{"formula": "CdSiPAs", "sg": "Cc", "case": "(010) surface, 8.1 Å film", "xc": "HSE06", "calculated smallest direct gap [eV]": 1.482}